At the r2SCAN+rVV10 level, Ba3ScUS6 (R-3c) shows a magnitude of the U spin magnetic moment with spin-orbit coupling of 2.32 μ_B and a total spin magnetic moment with spin-orbit coupling of 2.89 μB per formula unit.
According to r2SCAN, Li3Mn2HfSe6 (C2/m) has a magnitude of the Mn spin magnetic moment with spin-orbit coupling of 4.23 μ_B and a total spin magnetic moment with spin-orbit coupling of 9.00 μB per formula unit.
At the r2SCAN+U level, La2NiOsO6 (R-3) shows a magnitude of the Ni spin magnetic moment with spin-orbit coupling of 1.66 μ_B, a magnitude of the Os spin magnetic moment with spin-orbit coupling of 0.91 μ_B and a total spin magnetic moment with spin-orbit coupling of 0.06 μB per formula unit.
According to r2SCAN+rVV10, GdZnInTe3 (Cmcm) has a magnitude of the Gd spin magnetic moment with spin-orbit coupling of 7.00 μ_B.
According to r2SCAN, FeCoRhPt (I-4m2) has a magnitude of the Fe spin magnetic moment with spin-orbit coupling of 3.32 μ_B, a magnitude of the Co spin magnetic moment with spin-orbit coupling of 2.24 μ_B, a magnitude of the Rh spin magnetic moment with spin-orbit coupling of 0.82 μ_B, a magnitude of the Pt spin magnetic moment with spin-orbit coupling of 0.42 μ_B and a total spin magnetic moment with spin-orbit coupling of 6.54 μB per formula unit.
At the r2SCAN level, EuFeOsP2 (I-4m2) shows a magnitude of the Eu spin magnetic moment with spin-orbit coupling of 6.78 μ_B and a magnitude of the Fe spin magnetic moment with spin-orbit coupling of 2.03 μ_B.
At the r2SCAN level, Zr5FeSb3 (P6_3/mcm) shows a magnitude of the Fe spin magnetic moment with spin-orbit coupling of 2.41 μ_B.
At the r2SCAN+U level, Gd6NpO12 (R-3) shows a magnitude of the Gd spin magnetic moment with spin-orbit coupling of 6.81 μ_B, a magnitude of the Np spin magnetic moment with spin-orbit coupling of 0.98 μ_B and a total spin magnetic moment with spin-orbit coupling of 0.94 μB per formula unit.